ScIr3B2 (P6/mmm) / r2SCAN+SOC / density of states within about 0.2 eV of the Fermi level 0.278 states/eV per atom
orthorhombic Al<sub>3</sub>CuTi<sub>2</sub> (Cmmm) / vdW-DF3-opt1 / density of states within about 0.2 eV of the Fermi level 0.541 states/eV per atom
Ca2Li3Ga (Cm) / r2SCAN+SOC / density of states within about 0.2 eV of the Fermi level 0.540 states/eV per atom
orthorhombic PdPtRuW (Pmmm) / hybrid DFT (HSE06) / density of states within about 0.2 eV of the Fermi level 0.520 states/eV per atom / mean Fermi velocity 4.480 10⁵ m/s
tetragonal ZrScN<sub>2</sub> (P4/mmm), -1.5% uniaxial strain along [110], other dimensions held / DFT (r2SCAN) / density of states within about 0.2 eV of the Fermi level 0.211 states/eV per atom / mean Fermi velocity 9.065 10⁵ m/s / energy relative to the unstrained cell 4.401 meV/atom / uniaxial stress, positive in tension -8.244 GPa
tetragonal LiAu<sub>3</sub>Y<sub>4</sub> (P4/mmm), +1.2% biaxial strain in the (001) plane / DFT (r2SCAN) / density of states within about 0.2 eV of the Fermi level 0.589 states/eV per atom / energy relative to the unstrained cell 2.716 meV/atom / mean in-plane stress, positive in tension 1.451 GPa
cubic SnCu<sub>7</sub> (Fm-3m) / DFT (LDA) / density of states within about 0.2 eV of the Fermi level 0.299 states/eV per atom
monoclinic As<sub>2</sub>Te<sub>5</sub> (C2/m) / r2SCAN+D3(BJ) / density of states within about 0.2 eV of the Fermi level 0.081 states/eV per atom
BaCaPbBi (Pmmm) / DFT-PBEsol / density of states within about 0.2 eV of the Fermi level 0.507 states/eV per atom / mean Fermi velocity 7.488 10⁵ m/s / shear modulus (Hill average) 17.98 GPa / Young's modulus (Hill average) 45.90 GPa / Poisson's ratio (Hill average) 0.277 / longitudinal speed of sound in a polycrystal 2.799 km/s
orthorhombic NiCoGeSi (Pmn2<sub>1</sub>), on the lattice of IrNiGeSi / DFT (LDA) (remark: doubtful) / density of states within about 0.2 eV of the Fermi level 0.385 states/eV per atom
tetragonal Pd<sub>2</sub>VCd (P4/mmm), on the lattice of MgVPd2 / DFT (r2SCAN) / density of states within about 0.2 eV of the Fermi level 0.737 states/eV per atom / mean Fermi velocity 3.923 10⁵ m/s / Drude plasma energy (mean over directions) 5.232 eV / Drude plasma energy (in the basal plane) 5.115 eV / Drude plasma energy (along c) 5.458 eV / resistivity times mean free path, ρλ (mean over directions) 8.896 10⁻¹⁶ Ω m²
hexagonal Al<sub>2</sub>Pt<sub>3</sub>La (P6/mmm), +4.5% shear strain between [0001] and [11-20] / hybrid DFT (HSE06) / density of states within about 0.2 eV of the Fermi level 0.298 states/eV per atom / energy relative to the unstrained cell 8.642 meV/atom / shear stress 3.378 GPa
trigonal CrTaC (P3m1) / HSE12 / density of states within about 0.2 eV of the Fermi level 0.259 states/eV per atom / mean Fermi velocity 6.127 10⁵ m/s
A15 PdV<sub>3</sub> / hybrid DFT (HSE06) / density of states within about 0.2 eV of the Fermi level 1.131 states/eV per atom
Ni2In3 (P-3m1), -1% biaxial strain in the (11-20) plane / DFT-PBEsol / density of states within about 0.2 eV of the Fermi level 0.334 states/eV per atom / energy relative to the unstrained cell 2.223 meV/atom / mean in-plane stress, positive in tension -2.029 GPa
hexagonal TiO<sub>3</sub> (P6<sub>3</sub>/mmc) / hybrid DFT (HSE06) / density of states within about 0.2 eV of the Fermi level 0.106 states/eV per atom
tetragonal Co<sub>2</sub>CaGeP (I4mm), on the lattice of SrCo2GeP / WC / density of states within about 0.2 eV of the Fermi level 0.532 states/eV per atom
tetragonal IrMo<sub>2</sub>Si<sub>3</sub> (P4/mmm), +3% biaxial strain in the (110) plane / vdW-DF-cx / density of states within about 0.2 eV of the Fermi level 0.685 states/eV per atom / energy relative to the unstrained cell 21.47 meV/atom / mean in-plane stress, positive in tension 7.712 GPa
Ni5As (Cmmm) / rev-vdW-DF2 / density of states within about 0.2 eV of the Fermi level 1.319 states/eV per atom / spin polarisation near the Fermi level -13.04 % / largest spin moment on one atom 0.081 μB
orthorhombic Ti<sub>2</sub>Si (Immm), on the lattice of Ti2Ga / mBEEF / density of states within about 0.2 eV of the Fermi level 0.756 states/eV per atom / mean Fermi velocity 3.302 10⁵ m/s
tetragonal PtLaMg (P4/nmm) / HSEsol+SOC / density of states within about 0.2 eV of the Fermi level 0.516 states/eV per atom
LaCuAl2Ga (I4mm), +3% biaxial strain in the (001) plane / rMS-RPBEl / density of states within about 0.2 eV of the Fermi level 0.306 states/eV per atom / energy relative to the unstrained cell 12.64 meV/atom / mean in-plane stress, positive in tension 3.421 GPa
orthorhombic Ag<sub>3</sub>H<sub>2</sub>F (Immm), at 1.5 GPa / PBEsol+D3(BJ) / density of states within about 0.2 eV of the Fermi level 0.089 states/eV per atom
Pb4PBiO (I4mm) / DFT-PBEsol / density of states within about 0.2 eV of the Fermi level 0.209 states/eV per atom
LaGeAl3 (I4mm) / hybrid DFT (HSE06) / density of states within about 0.2 eV of the Fermi level 0.259 states/eV per atom
orthorhombic Fe<sub>4</sub>Y<sub>2</sub>Si<sub>3</sub>Ge (Amm2), +1.2% biaxial strain in the (001) plane / hybrid DFT (HSE06) / density of states within about 0.2 eV of the Fermi level 0.351 states/eV per atom / energy relative to the unstrained cell 4.618 meV/atom / mean in-plane stress, positive in tension 4.163 GPa
RuSi (Pnma), on the lattice of PtSi / r2SCAN-L / density of states within about 0.2 eV of the Fermi level 0.969 states/eV per atom
tetragonal Sc<sub>2</sub>Ba<sub>2</sub>P<sub>2</sub>N (I4/mmm) / DFT (r2SCAN) (remark: doubtful: it relaxed to a cell whose proportions differ from the given one's by over 8%) / density of states within about 0.2 eV of the Fermi level 0.409 states/eV per atom / shear modulus (Hill average) 18.48 GPa / Young's modulus (Hill average) 45.30 GPa / elastic constant C11 136.1 GPa / elastic constant C12 30.10 GPa / elastic constant C13 6.31 GPa
tetragonal GaMoZrHf (P4mm) / DFT (LDA) / density of states within about 0.2 eV of the Fermi level 0.603 states/eV per atom / mean Fermi velocity 4.047 10⁵ m/s
orthorhombic PdY (Cmcm) / rMS-RPBEl / density of states within about 0.2 eV of the Fermi level 0.675 states/eV per atom / mean Fermi velocity 4.677 10⁵ m/s
cubic AlMg<sub>3</sub> (Pm-3m) / DFT (LDA) / density of states within about 0.2 eV of the Fermi level 0.402 states/eV per atom
hexagonal Pt<sub>3</sub>BaSi<sub>2</sub> (P6/mmm) / OFR2 / density of states within about 0.2 eV of the Fermi level 0.537 states/eV per atom